- Sc3ZnAl3Si2 (P-62m), (10-10) surface, 17.4 Å film: r2SCAN nearest-neighbor distance averaged over all atoms 2.616 Å, extent of the slab's atomic coordinates along the surface normal 16.15 Å, closest atom–atom distance 2.545 Å
- trigonal ordered ZnS0.25Se0.75 (P3m1), (11-20) surface, 3.9 Å film: HSE06 nearest-neighbor distance averaged over all atoms 2.337 Å, extent of the slab's atomic coordinates along the surface normal 2.395 Å, closest atom–atom distance 2.258 Å
- Ru2PtAl3, (101) film, about 11 Å thick ({310} on the underlying cubic axes), with Ge for the outermost Al: PBEsol nearest-neighbor distance averaged over all atoms 2.525 Å, distance between the outermost atomic planes 10.32 Å, minimum distance d_min from a substitution site to any atom in the rest of the slab 2.507 Å
- trigonal La4Au2Ag3 (P-3m1), (11-20) surface, 10.2 Å film: r2SCAN nearest-neighbor distance averaged over all atoms 3.037 Å, extent of the slab's atomic coordinates along the surface normal 8.271 Å, closest atom–atom distance 2.887 Å
- orthorhombic Cr4N (Fdd2), (010) surface, 6.9 Å film: PBEsol nearest-neighbor distance averaged over all atoms 1.889 Å, extent of the slab's atomic coordinates along the surface normal 5.718 Å, closest atom–atom distance 1.826 Å
- monoclinic La2AgSi (P2_1/m), (010) surface, 8.8 Å film: r2SCAN nearest-neighbor distance averaged over all atoms 2.937 Å, extent of the slab's atomic coordinates along the surface normal 6.739 Å, closest atom–atom distance 2.705 Å
- rhombohedral NaLuSe2 (R-3m), (11-20) surface, 4.0 Å film: HSE06 nearest-neighbor distance averaged over all atoms 2.711 Å, extent of the slab's atomic coordinates along the surface normal 2.400 Å, closest atom–atom distance 2.653 Å
- tetragonal V5MnRu4 (P4/mmm), (101) surface, 11.5 Å film: r2SCAN nearest-neighbor distance averaged over all atoms 2.463 Å, extent of the slab's atomic coordinates along the surface normal 10.63 Å, closest atom–atom distance 2.266 Å
- CoPt2Pd2 (I4/mmm), (110) surface, 5.7 Å film: r2SCAN nearest-neighbor distance averaged over all atoms 2.640 Å, extent of the slab's atomic coordinates along the surface normal 3.887 Å, closest atom–atom distance 2.566 Å
- cubic Po (Pm-3m), (311) surface, 6.0 Å film: r2SCAN nearest-neighbor distance averaged over all atoms 3.106 Å, extent of the slab's atomic coordinates along the surface normal 3.994 Å, closest atom–atom distance 3.055 Å
- Y2PTe (R-3m), (11-20) surface, 8.1 Å film: r2SCAN nearest-neighbor distance averaged over all atoms 2.818 Å, extent of the slab's atomic coordinates along the surface normal 6.655 Å, closest atom–atom distance 2.697 Å
- Fe2Sb3 (R-3c), (10-11) surface, 7.8 Å film: PBEsol nearest-neighbor distance averaged over all atoms 2.476 Å, extent of the slab's atomic coordinates along the surface normal 6.645 Å, closest atom–atom distance 2.407 Å
- tetragonal KNa2VO4 (I-42m), (100) surface, 14.3 Å film: HSE06 nearest-neighbor distance averaged over all atoms 1.972 Å, extent of the slab's atomic coordinates along the surface normal 13.23 Å, closest atom–atom distance 1.678 Å
- CaAg2In, (10-10) surface slab, about 8 Å thick (on the ordered crystal's own axes), with Zn for the outermost Ag: PBEsol nearest-neighbor distance averaged over all atoms 2.810 Å, distance between the outermost atomic planes 6.435 Å, minimum distance d_min from a substitution site to any atom in the rest of the slab 2.733 Å
- monoclinic TaSn3S2Se6 (P2/m), 2D form, 1 layer: r2SCAN+D3(BJ) nearest-neighbor distance averaged over all atoms 2.601 Å, distance between the outermost atomic planes 3.242 Å, lattice parameter a 3.693 Å, unit cell dimension b 13.26 Å
- LuCuO3 (Pnma), (100) surface, 9.1 Å film: HSE06 nearest-neighbor distance averaged over all atoms 1.892 Å, extent of the slab's atomic coordinates along the surface normal 7.896 Å, closest atom–atom distance 1.798 Å